DFT results

Ga$_{3}$BN$_{2}$P$_{2}$ (P3m1, No. 156) (in the Al$_{3}$BN$_{2}$P$_{2}$ lattice) was studied in hybrid DFT (HSE06), where its density of states within about 0.2 eV of the Fermi level equals 0.035 states/eV per atom.

InGeGaTe$_{3}$ (I4mm, No. 107) (ε$_{biax}$ = +1% in the (100) plane) was studied in DFT (r2SCAN), where its lowest optical phonon at the zone centre (negative if imaginary) equals -76.14 cm⁻¹.